Simulation summary

PBE gives rhombohedral Au5Zn [R32] an E_f of -0.09 eV/atom.
PET-OMat-S (machine-learned potential) predicts that NbNiCu2 [F-43m] has an E_f of 0.02 eV/atom.
PET-OMat-S (machine-learned potential) predicts that monoclinic RbKDy2S4 [C2/m] has an E_f of -1.88 eV/atom.
MACE-MPA-0 (machine-learned potential) gives orthorhombic Hf3ZrN2 [Amm2] an E_f of -1.29 eV/atom.